Calculated properties

RbF2 (I4/mmm), +3% uniaxial strain along [100], other dimensions held
functional: HSE
DOS near E_F (about ±0.2 eV): 1.282 states/eV per atom
⟨v_F⟩: 1.353 10⁵ m/s

SrHfPd2 (P4/mmm)
functional: r²SCAN
DOS near E_F (about ±0.2 eV): 0.568 states/eV per atom
⟨v_F⟩: 4.857 10⁵ m/s
direction-averaged ω_p: 4.456 eV
Drude ħω_p (ab-plane component): 4.770 eV
Drude ħω_p (c-axis component): 3.750 eV
ρ × λ (directional average): 14.53 10⁻¹⁶ Ω m²

Ca2ScRuO6 (No. 225)
functional: r²SCAN
remark: not the ground state
mean atomic volume: 12.3 Å3/atom

CsCdTlCl6 (P312)
functional: r²SCAN
softest optical mode frequency at q = 0 (negative if unstable): 44.63 cm^-1